Task: estimate the CHGNet 0.3.0 (machine-learned potential) result for the (11-20) trigonal Ga2NP surface (P3m1) (5.3 Å film).
Answer: surface energy per unit area 0.3 J/m2

Q: What does r²SCAN give for the (10-10) cinnabar-type mercury selenide surface (P3121) (13.5 Å film)?
A: The surface energy per unit area is 0.3 J/m2.

Q: What does PET-OMat-S (machine-learned potential) give for the (001) trirutile iron tellurate surface (9.0 Å film) (remark: not the ground state)?
A: The surface energy per unit area is 1.2 J/m2.

Task: estimate the PBE result for the (11-20) rhombohedral VNb2HfC4 surface (R3m) (4.7 Å film).
Answer: surface energy per unit area 3.2 J/m2